First-principles data

[rVV10] V2Pt2S6TeSe (space group P1), no spin: electronic DOS in a window of about ±0.4 eV centered on the Fermi energy = 0.579 states/eV per atom, energy relative to the solution obtained from ferromagnetic initial spins = 102.0 meV per V atom
[PET-OMat-S (machine-learned potential)] Nb8Fe (space group I4/mmm): isotropic shear modulus μ (Hill approximation) = 28.84 GPa, VRH Young's modulus = 82.12 GPa, single-crystal elastic constant C11 = 253.5 GPa, single-crystal elastic constant C12 = 132.4 GPa, single-crystal elastic constant C13 = 142.0 GPa, single-crystal elastic constant C33 = 272.1 GPa